- Pr2MgNi2 (space group P4/mbm): r²SCAN Pr-projected ⟨ωph⟩ 91 cm⁻¹, Mg-projected ⟨ωph⟩ 191 cm⁻¹, Ni-projected ⟨ωph⟩ 107 cm⁻¹
- Ta2Co2GaSb (space group I-42d): r²SCAN Ta-projected ⟨ωph⟩ 144 cm⁻¹, Co-projected ⟨ωph⟩ 253 cm⁻¹, Ga-projected ⟨ωph⟩ 188 cm⁻¹, Sb-projected ⟨ωph⟩ 180 cm⁻¹
- In3CrF6 (space group R-3): r²SCAN+U In-projected ⟨ωph⟩ 70 cm⁻¹, Cr-projected ⟨ωph⟩ 326 cm⁻¹, F-projected ⟨ωph⟩ 250 cm⁻¹
- Rb5Au3O2 (space group Pbam): r²SCAN+rVV10 Rb-projected ⟨ωph⟩ 76 cm⁻¹, Au-projected ⟨ωph⟩ 56 cm⁻¹, O-projected ⟨ωph⟩ 341 cm⁻¹
- Sr6SeS5 (space group C2/m): r²SCAN+rVV10 Sr-projected ⟨ωph⟩ 122 cm⁻¹, Se-projected ⟨ωph⟩ 132 cm⁻¹, S-projected ⟨ωph⟩ 201 cm⁻¹
- Ruddlesden–Popper BaLa2In2O7: r²SCAN Ba-projected ⟨ωph⟩ 91 cm⁻¹, La-projected ⟨ωph⟩ 134 cm⁻¹, In-projected ⟨ωph⟩ 185 cm⁻¹, O-projected ⟨ωph⟩ 347 cm⁻¹
- BeZnSn2As4 (space group I-4): r²SCAN Be-projected ⟨ωph⟩ 445 cm⁻¹, Zn-projected ⟨ωph⟩ 151 cm⁻¹, Sn-projected ⟨ωph⟩ 138 cm⁻¹, As-projected ⟨ωph⟩ 174 cm⁻¹
- Ba2TaO4 (space group I4/mmm): r²SCAN Ba-projected ⟨ωph⟩ 102 cm⁻¹, Ta-projected ⟨ωph⟩ 171 cm⁻¹, O-projected ⟨ωph⟩ 364 cm⁻¹